At the r2SCAN level, a molybdenum atom occupying a titanium lattice site (next to 3 Ni and 11 Ti) in Ti₁₃Ni₂ (P1̄) (doped with 3.85% molybdenum) shows a density of states within about 0.4 eV of the Fermi level of 1.158 states/eV per atom.
At the PBEsol level, an iron atom occupying a cobalt lattice site (site 2 of 2) in Co₂Pt₄AuCu (P4mm) (doped with 25% iron) shows a density of states within about 0.4 eV of the Fermi level of 0.904 states/eV per atom, a spin polarisation near the Fermi level of -31.58 %, a net spin moment of the cell of 10.82 μB and a largest spin moment on one atom of 3.043 μB.
At the LDA level, a manganese atom occupying a rhodium lattice site in CaRhN (P4₂/mmc) (1 in every 8 substituted) shows a density of states within about 0.4 eV of the Fermi level of 0.457 states/eV per atom, a spin polarisation near the Fermi level of -6.03 %, a net spin moment of the cell of 2.611 μB and a largest spin moment on one atom of 2.783 μB.
According to PBEsol, a neutral nitrogen monovacancy in La₂NiN₂ (I4/mmm) (25 atoms/cell) has a density of states within about 0.4 eV of the Fermi level of 0.417 states/eV per atom.
At the PBEsol level, SrZrN₂ (Imma) shows a density of states within about 0.4 eV of the Fermi level of 0.222 states/eV per atom.
According to r2SCAN, neutral hydrogen in an interstitial position in Ca₄La₂As₃O₂ (I4/mmm) (44 atoms/cell) (remark: doubtful) has a density of states within about 0.4 eV of the Fermi level of 0.201 states/eV per atom.
According to r2SCAN, a lead atom occupying a silicon lattice site (site 3 of 5) in Ti₄Nb₄Si₅Ge₃ (Pm) (1 in every 10 substituted) has a density of states within about 0.4 eV of the Fermi level of 0.514 states/eV per atom.
At the r2SCAN-L level, a rhodium atom occupying a germanium lattice site in A15 Nb₃Ge (1 in every 8 substituted) shows a density of states within about 0.4 eV of the Fermi level of 0.993 states/eV per atom.
According to r2SCAN, a phosphorus atom occupying an oxygen lattice site (5-fold site) in KBa₃Ru₂O₉ (P3̄m1) (1 in every 18 substituted) (remark: not the ground state) has a density of states within about 0.4 eV of the Fermi level of 0.345 states/eV per atom, a spin polarisation near the Fermi level of 88.53 %, a net spin moment of the cell of 9 μB and a largest spin moment on one atom of 1.429 μB.
According to LDA, a neutral selenium monovacancy in TiMoSeTe₃ (P1̄) (24 atoms/cell) (remark: doubtful: the average over energy may be far from the value at the Fermi level itself, and can even change the other way) has a density of states within about 0.4 eV of the Fermi level of 0.563 states/eV per atom.
According to r2SCAN, a neutral Mn vacancy in MnCoP6 (C2/m) (32-atom cell) has a density of states within about 0.4 eV of the Fermi level of 0.310 states/eV per atom, a spin polarisation near the Fermi level of -36.28 %, a net spin moment of the cell of 7.427 μB and a largest spin moment on one atom of 2.804 μB.
According to HSE06, a neutral nitrogen monovacancy (site 3 of 5) in TaWMo₃N₅ (P3m1) (40 atoms/cell) has a density of states within about 0.4 eV of the Fermi level of 0.390 states/eV per atom.
According to OFR2, Ta2Si (Pnma) has a density of states within about 0.4 eV of the Fermi level of 0.354 states/eV per atom.
At the r2SCAN level, neutral interstitial sulfur in Ni₆AgS₈ (R3̄) (30 atoms/cell) shows a density of states within about 0.4 eV of the Fermi level of 0.517 states/eV per atom.
At the HISS+SOC level, Sr₂IrPtSn₄ (Amm2) shows a density of states within about 0.4 eV of the Fermi level of 0.298 states/eV per atom.
At the r2SCAN level, a neutral lanthanum monovacancy in LaMnRuP₂ (I4̄m2) (25 atoms/cell) shows a density of states within about 0.4 eV of the Fermi level of 0.715 states/eV per atom.
According to r2SCAN, a gallium atom occupying a tin lattice site in ζ-Cu₁₀Sn₃ (P6₃/m) (1 in every 6 substituted) (remark: doubtful) has a density of states within about 0.4 eV of the Fermi level of 0.214 states/eV per atom.
At the r2SCAN+rVV10 level, neutral oxygen in an interstitial position in TaCrP (P31m) (27 atoms/cell) shows a density of states within about 0.4 eV of the Fermi level of 0.461 states/eV per atom, a spin polarisation near the Fermi level of 4.23 %, a net spin moment of the cell of 1.403 μB and a largest spin moment on one atom of 1.046 μB.
At the SCAN+rVV10 level, LaCuO₃ (R3̄c) shows a density of states within about 0.4 eV of the Fermi level of 0.243 states/eV per atom.
At the LDA level, In₂GeSTe₂ (P3m1) shows a density of states within about 0.4 eV of the Fermi level of 0.340 states/eV per atom.
According to HSE06, Ta₅Fe (C2/m) has a density of states within about 0.4 eV of the Fermi level of 0.776 states/eV per atom, a spin polarisation near the Fermi level of -9.01 % and a largest spin moment on one atom of 2.798 μB.
According to r2SCAN, a niobium atom occupying a molybdenum lattice site in Mo₂Si (I4/mcm) (1 in every 16 substituted) has a density of states within about 0.4 eV of the Fermi level of 0.690 states/eV per atom.
At the HSE06 level, a nickel atom occupying an aluminum lattice site (next to 2 Al and 10 Pt) in Pt₅Al₃ (Pbam) (1 in every 12 substituted) shows a density of states within about 0.4 eV of the Fermi level of 0.220 states/eV per atom.
According to r2SCAN, an oxygen atom occupying a boron lattice site in Ru₇B₃ (P6₃mc) (1 in every 12 substituted) has a density of states within about 0.4 eV of the Fermi level of 0.813 states/eV per atom.